When MoNa3O3F3 (R3) is calculated with r²SCAN, the elastic constant (C15) is -5.3 GPa.
We ran r²SCAN on Sc4MgPd3 (P4/mmm) and found that its elastic constant (C11) is 148 GPa, its elastic constant (C12) is 69.5 GPa, its elastic constant (C13) is 78.1 GPa, its elastic constant (C33) is 122 GPa, its elastic constant (C44) is 43.8 GPa and its elastic constant (C66) is 29.3 GPa.
We ran r²SCAN on HfZr2Ir2In3 (Amm2) and found that its elastic constant (C11) is 168 GPa, its elastic constant (C12) is 107 GPa, its elastic constant (C13) is 106 GPa, its elastic constant (C22) is 225 GPa, its elastic constant (C23) is 107 GPa and its elastic constant (C33) is 224 GPa.
We ran r2SCAN+rVV10 on PdGeSe3 (C2/m) and found that its elastic constant (C44) is 22.1 GPa, its elastic constant (C55) is 5.5 GPa, its elastic constant (C66) is 7.8 GPa, its elastic constant (C15) is 0.3 GPa, its elastic constant (C25) is -0.5 GPa and its elastic constant (C35) is 0.0 GPa.
We ran r2SCAN+U on hübnerite (WMnO4) and found that its elastic constant (C46) is -15.9 GPa.
We ran r²SCAN on Ru3Sr8N8 (C2/m) and found that its elastic constant (C44) is 36.1 GPa, its elastic constant (C55) is 30.3 GPa, its elastic constant (C66) is 34.0 GPa, its elastic constant (C15) is 14.8 GPa, its elastic constant (C25) is -6.6 GPa and its elastic constant (C35) is 6.2 GPa.
When Li2SeO4·H2O (P21) is calculated with r²SCAN, the elastic constant (C46) is -1.9 GPa.
We ran r²SCAN on Na4AuTl (Fmmm) and found that its elastic constant (C44) is 2.5 GPa, its elastic constant (C55) is 2.8 GPa and its elastic constant (C66) is 11.2 GPa.